| Compound | Symmetry | System | Method | Result |
|---|---|---|---|---|
| KTlO2 (potassium thallium oxide) | P-3m1 | using the KInO2 cell parameters | DFT-r2SCAN | mean distance to the nearest neighbour 2.380 Å; mean distance from the Tl site to its 6 nearest neighbours 2.282 Å |
| Cs6Te2SeS | P3 | using the Fr6Te2SeS cell parameters | DFT-r2SCAN | mean distance to the nearest neighbour 3.417 Å; mean distance from the Cs site to its first shell of neighbours 4.206 Å |
| LaSc3N4 (lanthanum scandium nitride) | P-6m2 | using the YSc3N4 cell parameters | DFT-r2SCAN | mean distance to the nearest neighbour 2.143 Å; mean distance from the La site to its 5 nearest neighbours 2.316 Å |
| SnTiO3 (tin titanium oxide) | P21/m | +2.4% equibiaxial strain in (010), other strain components zero | r2SCAN+rVV10 | mean distance to the nearest neighbour 1.889 Å; shortest distance from Sn to its first shell of neighbours 2.101 Å; longest distance from Sn to its first shell of neighbours 2.239 Å |